Simulation summary

- Fr₂Na₃BrCl₄ (space group Cm): DFT (PBEsol) average electron effective mass 0.35 m_e
- ScInAlN3 (space group P3m1), -2.25% uniaxial strain along [1-100], other dimensions held: WC calculated bandgap energy 1.5 eV